{"formula": "alpha-Sm", "xc": "rVV10", "remark": "4f moments left out", "magnetic moment [μB per atom]": 0.0}
{"formula": "GdRh", "sg": "Pm-3m", "xc": "vdW-DF2", "magnetic moment [μB per atom]": 3.5, "experiment": "GdRh (phase not stated): saturation moment per atom = 3.3 μB (4.2 K)"}
{"formula": "Ce3Pd3Bi4", "sg": "I-43d", "xc": "r2SCAN", "magnetic moment [μB per atom]": 0.1}
{"formula": "tetragonal Mo2N", "xc": "optB86b-vdW", "magnetic moment [μB per atom]": 0.0}